At the r²SCAN+rVV10 level, Re5/Ta(110) (lowest heaped or upright form) shows a shortest Re-Re internuclear distance in the cluster of 2.38 Å, a nearest-neighbor distance to a surface Ta atom of 2.49 Å, a net atomic charge summed over the cluster, Bader method of -2.44 e, a total Hirshfeld spin moment of the cluster of 0.7 μB and a binding energy of the cluster to the surface, relative to the free cluster in the same frozen geometry (positive if bound) of 19.83 eV.

According to DFT (PBEsol), a 5-atom rhenium nucleus on clean θ-TaN(0001) (Ta-terminated) (lowest heaped or upright form) has a shortest Re-Re internuclear distance in the cluster of 2.41 Å, a nearest-neighbor distance to a surface Ta atom of 2.53 Å, a net atomic charge summed over the cluster, Bader method of -1.79 e, a total Hirshfeld spin moment of the cluster of 0.0 μB and a binding energy of the cluster to the surface, relative to the free cluster in the same frozen geometry (positive if bound) of 17.80 eV.

According to r²SCAN+rVV10, Re_6 adsorbed on TMS-functionalized α-cristobalite SiO2(101) (2.4 O-TMS and 2.4 OH groups per nm²) (lowest heaped or upright form) (remark: may include a change of the surface itself; an atom lies within the surface) has a shortest Re-Re internuclear distance in the cluster of 2.40 Å, a nearest-neighbor distance to a surface H atom of 2.14 Å, a net atomic charge summed over the cluster, Bader method of 0.10 e, a total Hirshfeld spin moment of the cluster of 1.8 μB and a binding energy of the cluster to the surface, relative to the free cluster in the same frozen geometry (positive if bound) of 2.92 eV.